DFT results

Crystal, Functional, Remark, Activation barrier from the adsorbed reactant [eV]
Si₂* → 2 Si* on Ru(101̄5), rev-vdW-DF2, this method missed its lab check; an adsorbate's atoms are at most weakly bonded to each other, 0.72